DFT results

Within HSEsol, triclinic BaSiB₂Te₆ [P1] is found to have a net moment of 0.0 μB/atom.
tetragonal Be₄BP [I4₁/amd] was studied in r2SCAN, where its density equals 2.24 g/cm³, its cohesive energy equals 4.27 eV/atom and its states at Fermi level equals 0.008 per eV per atom.
orthorhombic Rb₂CuVS₄ [Fddd] was studied in r2SCAN+rVV10 (remark: the crystal is unstable), where its energy to give off solid S equals 1.21 eV per S atom.
Within r2SCAN, tetragonal NaCo₂Te₂ [I4/mmm] (remark: the magnetic order is undecided) is found to have a largest atomic moment of 1.99 μB, a magnetisation of 0.00 T, a size of the spin polarisation at Fermi level of 0.0 % and a lead of parallel spins over the best other order of -3 meV per magnetic atom.
orthorhombic Sr₄CoO₅ [Pmmn] was studied in r2SCAN, where its computed least direct gap equals 0.62 eV.
tetragonal Na₆CeO₅ [I4mm] was studied in HSE06, where its computed band gap equals 4.1 eV.
rhombohedral Ca₄MgO₅ [R3̄m] was studied in HSE06, where its net moment equals 0.0 μB/atom.
tetragonal LiCrCl₂F₂ [P4̄2₁m] was studied in r2SCAN+U, where its density equals 2.95 g/cm³ and its energy above competing phases equals 111 meV/atom.
hexagonal Mo₃Co₃Ge₂P [P6̄2m] was studied in PBE, where its volume equals 13 Å³/atom.
CdSiAs2 [P-4m2] was studied in r2SCAN, where its net moment equals 0.0 μB/atom.
antiperovskite Co₃SnN was studied in r2SCAN, where its computed band gap equals 0.0 eV.
Within HSE06, cryolite-type K₃YF₆ [P2₁/c] is found to have a computed band gap of 8.7 eV.